Crystal & Space group & Case & Method & Electron affinity [eV] \\
\hline
Al$_2$CO & P$\bar{6}$m2, #187 & (11$\bar{2}$0) surface, 5.2 Å slab & r2SCAN & 2.87 \\